{"compound": "hexagonal ruthenium", "space_group": "P63/mmc", "system": "substrate-free layer, 0.94 nm thick, parallel to the (10-10) plane, 8 atomic layers, both faces Ru-terminated and cut 0.78 Å above the next layer", "method": "r²SCAN", "remark": "not checked against measurements; magnetic here, unlike the bulk, perhaps spuriously", "formation energy per atom relative to the parent bulk crystal at 0 K [eV/atom]": 0.576, "energy relative to bulk, normalised to the nominal surface area (T = 0 K) [J m-2]": 3.20}